DFT results

Nb4VSe8 (P63/mmc)
functional: r2SCAN+rVV10
V/N: 20 Å3/atom

monoclinic Zn4PF5 (P2)
functional: r2SCAN+rVV10
V/N: 13 Å3/atom